Calculated properties

Task: estimate the r²SCAN result for TiFe$_6$Ge$_6$ (titanium iron germanide) (space group No. 191).
Answer: shear modulus 89 GPa and Young's modulus 222 GPa

Task: estimate the r²SCAN+rVV10 result for intermetallic LiTcSn$_4$ (space group No. 140).
Answer: shear modulus 41 GPa and Young's modulus 104 GPa

Task: estimate the r²SCAN result for CoIn$_8$V$_7$O$_{32}$ (cobalt indium vanadium oxide) (space group No. 42).
Answer: shear modulus 41 GPa and Young's modulus 107 GPa

Q: What does r²SCAN+rVV10 give for intermetallic Sc$_6$Ru$_7$Ga$_{16}$ (space group No. 225)?
A: The shear modulus is 63 GPa and the Young's modulus is 164 GPa.

Task: estimate the r²SCAN result for NaAg5In (space group I-4m2).
Answer: shear modulus 23 GPa and Young's modulus 63 GPa

Q: What does r²SCAN give for intermetallic Y$_2$Ag$_5$Al$_5$ (space group No. 47)?
A: The shear modulus is 58 GPa and the Young's modulus is 146 GPa.

Task: estimate the r²SCAN result for intermetallic YThIr$_2$ (space group No. 38).
Answer: shear modulus 37 GPa and Young's modulus 102 GPa

Task: estimate the r²SCAN+rVV10 result for Hg$_2$Nb$_2$O$_7$ (mercury niobium oxide) (space group No. 227).
Answer: shear modulus 76 GPa and Young's modulus 199 GPa

Q: What does r²SCAN give for intermetallic Ti$_3$VMo (space group No. 12)?
A: The shear modulus is 49 GPa and the Young's modulus is 131 GPa.

Task: estimate the PBEsol result for intermetallic TaNb$_8$ (space group No. 139).
Answer: shear modulus 33 GPa and Young's modulus 94 GPa

Task: estimate the r²SCAN result for intermetallic ScCo$_2$Ga$_3$ (space group No. 63).
Answer: shear modulus 54 GPa and Young's modulus 139 GPa

Q: What does r²SCAN+rVV10 give for intermetallic Ca$_{11}$Cu$_4$In$_9$ (space group No. 65)?
A: The shear modulus is 26 GPa and the Young's modulus is 65 GPa.

Q: What does r²SCAN give for Be$_2$Sn$_2$SbP$_3$ (space group No. 5)?
A: The shear modulus is 49 GPa and the Young's modulus is 119 GPa.

Q: What does r²SCAN+rVV10 give for orthorhombic La3AuN (space group Pnma)?
A: The shear modulus is 28 GPa and the Young's modulus is 75 GPa.

Task: estimate the r²SCAN result for Cu$_3$NbSe$_2$S$_2$ (space group No. 35).
Answer: shear modulus 26 GPa and Young's modulus 65 GPa

Task: estimate the r²SCAN+U result for Ho$_8$Cr$_7$O$_{28}$(NO$_4$) (space group No. 23).
Answer: shear modulus 53 GPa and Young's modulus 141 GPa

Q: What does PBEsol give for Cr2B (space group I4/mcm)?
A: The shear modulus is 200 GPa and the Young's modulus is 495 GPa.

Task: estimate the r²SCAN result for Ti2InC (space group P63/mmc).
Answer: shear modulus 107 GPa and Young's modulus 254 GPa

Task: estimate the r²SCAN result for intermetallic WRu$_7$ (space group No. 187).
Answer: shear modulus 198 GPa and Young's modulus 496 GPa

Task: estimate the r²SCAN result for intermetallic CaNiAl$_2$ (space group No. 63).
Answer: shear modulus 47 GPa and Young's modulus 113 GPa

Task: estimate the r²SCAN result for Ti7O13 (space group P-1).
Answer: shear modulus 97 GPa and Young's modulus 250 GPa

Q: What does r²SCAN+U give for K2LiFeO3 (space group Cmme)?
A: The shear modulus is 24 GPa and the Young's modulus is 63 GPa.

Q: What does r²SCAN give for intermetallic Fe$_3$Al$_{13}$ (space group No. 161)?
A: The shear modulus is 73 GPa and the Young's modulus is 185 GPa.

Q: What does r²SCAN give for Au2ZnAl (space group Fm-3m)?
A: The shear modulus is 17 GPa and the Young's modulus is 48 GPa.